DFT results

Co$_2$Si$_2$Ti [I4/mmm]
functional: DFT-HSE06
N(E) within ~0.2 eV of E$_F$: 0.347 states/eV per atom
G$_H$: 109.4 GPa
modulus of elasticity (Hill average): 278.6 GPa
elastic tensor component C$_{11}$: 330.2 GPa
elastic tensor component C$_{12}$: 142.2 GPa
elastic tensor component C$_{13}$: 131.2 GPa

ordered Ta$_{0.5}$Nb$_{0.5}$W$_{0.5}$Mo$_{0.5}$ [I4/mmm], -1% (001) biaxial strain
functional: DFT-PBEsol
N(E) within ~0.2 eV of E$_F$: 0.591 states/eV per atom
strain energy per atom: 4.763 meV per atom
⟨σ$_∥$⟩ (tension positive): -4.494 GPa

MoNi$_2$ [P6/mmm]
functional: BEEF-vdW
N(E) within ~0.2 eV of E$_F$: 0.961 states/eV per atom
Fermi-surface average of v$_F$: 3.703 10⁵ m/s

ZrCr5Ga2 [P-4m2]
functional: DFT (LDA)
N(E) within ~0.2 eV of E$_F$: 0.921 states/eV per atom

NbRh [Cmmm]
functional: vdW-DF-cx
N(E) within ~0.2 eV of E$_F$: 0.922 states/eV per atom
Fermi-surface average of v$_F$: 3.897 10⁵ m/s

MoPt$_2$Ta [Pmmm]
functional: MS2
N(E) within ~0.2 eV of E$_F$: 0.721 states/eV per atom
Fermi-surface average of v$_F$: 3.778 10⁵ m/s

IrIn2 [P4/mmm]
functional: AM05
N(E) within ~0.2 eV of E$_F$: 0.291 states/eV per atom
Fermi-surface average of v$_F$: 8.134 10⁵ m/s
G$_H$: 47.52 GPa
modulus of elasticity (Hill average): 124.9 GPa
elastic tensor component C$_{11}$: 179.3 GPa
elastic tensor component C$_{12}$: 53.54 GPa

VNiIrPt [Pmmm]
functional: DFT-r2SCAN
N(E) within ~0.2 eV of E$_F$: 0.761 states/eV per atom
Fermi-surface average of v$_F$: 3.522 10⁵ m/s
spin polarization near the Fermi level: 15.83 %
largest atomic spin magnetic moment: 0.865 μB

Ag$_3$SrZn$_2$ [P6/mmm]
functional: WC
N(E) within ~0.2 eV of E$_F$: 0.296 states/eV per atom

orthorhombic CuO$_2$Sr, -3% (010) biaxial strain, out-of-plane dimension fixed
functional: DFT (LDA)
remark: doubtful: a missing or small moment may come from starting with too little spin, or none
N(E) within ~0.2 eV of E$_F$: 0.171 states/eV per atom

InPdRhY [F$\bar{4}$3m]
functional: LAK
N(E) within ~0.2 eV of E$_F$: 0.635 states/eV per atom
Fermi-surface average of v$_F$: 5.093 10⁵ m/s

AgCo$_2$Ni$_3$ [P4/mmm], +1.5% (001) biaxial strain
functional: r²SCAN+SOC
N(E) within ~0.2 eV of E$_F$: 0.852 states/eV per atom
largest atomic spin magnetic moment: 2.015 μB
maximum absolute m$_{orb}$ over all atomic sites: 0.082 μB

Fe$_2$NiW [P4/mmm], pressure: 2.5 GPa
functional: SOGGA
N(E) within ~0.2 eV of E$_F$: 0.909 states/eV per atom
Fermi-surface average of v$_F$: 2.465 10⁵ m/s
spin polarization near the Fermi level: -24.84 %
largest atomic spin magnetic moment: 0.946 μB

Mo$_3$Ti [Cmcm], in the TiV$_3$ lattice
functional: DFT-PBEsol
N(E) within ~0.2 eV of E$_F$: 0.634 states/eV per atom

MoS$_4$Ti [R3m], uniaxially strained by -1.6% along [1$\bar{1}$00]
functional: HSE06+D3(BJ)
N(E) within ~0.2 eV of E$_F$: 0.130 states/eV per atom
strain energy per atom: 2.744 meV per atom
uniaxial stress σ (positive in tension): -3.243 GPa

AlNb [P4/nmm]
functional: OFR2
N(E) within ~0.2 eV of E$_F$: 0.752 states/eV per atom
Fermi-surface average of v$_F$: 3.833 10⁵ m/s

orthorhombic PtSi [Pnma], +2% uniaxial strain along [001]
functional: DFT-HSE06
N(E) within ~0.2 eV of E$_F$: 0.185 states/eV per atom
strain energy per atom: 3.343 meV per atom
uniaxial stress σ (positive in tension): 3.891 GPa

AgTlSe2 [R-3m], +2.4% biaxial strain in the (11-20) plane
functional: DFT-r2SCAN
N(E) within ~0.2 eV of E$_F$: 0.595 states/eV per atom
Fermi-surface average of v$_F$: 4.691 10⁵ m/s
⟨σ$_∥$⟩ (tension positive): 1.681 GPa

ScCd2 [P6/mmm], on the lattice of YCd2
functional: LDA+SOC
N(E) within ~0.2 eV of E$_F$: 0.902 states/eV per atom
Fermi-surface average of v$_F$: 4.240 10⁵ m/s

ordered GeS$_{0.5}$Se$_{0.5}$Te [Pm]
functional: MS-B86bl
N(E) within ~0.2 eV of E$_F$: 0.057 states/eV per atom

ordered BaGa$_{0.5}$Al$_{0.5}$ [R3m], +4.5% (0001) biaxial strain, out-of-plane dimension fixed
functional: DFT-PBEsol
N(E) within ~0.2 eV of E$_F$: 0.797 states/eV per atom
Fermi-surface average of v$_F$: 2.404 10⁵ m/s
strain energy per atom: 30.61 meV per atom
⟨σ$_∥$⟩ (tension positive): 2.528 GPa

Nb2AuC [R-3m], +1% biaxial strain in the (10-10) plane
functional: DFT-HSE06
N(E) within ~0.2 eV of E$_F$: 0.401 states/eV per atom
Fermi-surface average of v$_F$: 5.909 10⁵ m/s
strain energy per atom: 3.565 meV per atom
⟨σ$_∥$⟩ (tension positive): 3.842 GPa

TaRu2 [I4/mmm]
functional: HISS+SOC
N(E) within ~0.2 eV of E$_F$: 0.398 states/eV per atom
Fermi-surface average of v$_F$: 6.113 10⁵ m/s

Hf$_3$Mg$_2$ [R$\bar{3}$m]
functional: DFT-PBEsol
N(E) within ~0.2 eV of E$_F$: 1.258 states/eV per atom
G$_H$: 28.23 GPa
modulus of elasticity (Hill average): 76.18 GPa
elastic tensor component C$_{11}$: 139.5 GPa
elastic tensor component C$_{12}$: 67.40 GPa
elastic tensor component C$_{13}$: 43.39 GPa

Mn$_4$RuTa [F$\bar{4}$3m], +2% (111) biaxial strain, out-of-plane dimension fixed
functional: rVV10
N(E) within ~0.2 eV of E$_F$: 1.127 states/eV per atom
strain energy per atom: 18.04 meV per atom
⟨σ$_∥$⟩ (tension positive): 11.21 GPa

HfIn$_2$Zn [P4/mmm]
functional: DFT-PBEsol
N(E) within ~0.2 eV of E$_F$: 0.319 states/eV per atom
G$_H$: 51.89 GPa
modulus of elasticity (Hill average): 132.0 GPa
elastic tensor component C$_{11}$: 159.7 GPa
elastic tensor component C$_{12}$: 62.13 GPa
elastic tensor component C$_{13}$: 66.07 GPa

AlAu [Cm]
functional: BEEF-vdW
N(E) within ~0.2 eV of E$_F$: 0.290 states/eV per atom

AgMgSr$_4$ [P4/mmm], in the Ca$_4$MgAg lattice
functional: r²SCAN-L
N(E) within ~0.2 eV of E$_F$: 0.938 states/eV per atom

CInTiV [P$\bar{3}$m1]
functional: DFT (LDA)
N(E) within ~0.2 eV of E$_F$: 0.586 states/eV per atom

L12 Pt$_3$Sn [Pm$\bar{3}$m], +2% (001) biaxial strain
functional: DFT-HSE06
N(E) within ~0.2 eV of E$_F$: 0.196 states/eV per atom
Fermi-surface average of v$_F$: 4.372 10⁵ m/s
strain energy per atom: 8.947 meV per atom
⟨σ$_∥$⟩ (tension positive): 4.337 GPa

NiSi$_2$Zr [P4/nmm]
functional: DFT-r2SCAN
N(E) within ~0.2 eV of E$_F$: 0.593 states/eV per atom

NbPt [P4/nmm], in the WPt lattice
functional: DFT-PBEsol
N(E) within ~0.2 eV of E$_F$: 0.593 states/eV per atom
Fermi-surface average of v$_F$: 5.180 10⁵ m/s
directionally averaged bare plasma frequency: 5.955 eV
in-plane Drude plasma frequency: 6.323 eV
Drude plasma frequency for light polarized along c: 5.142 eV
ρ$_{0λ}$ averaged over transport directions: 8.638 10⁻¹⁶ Ω m²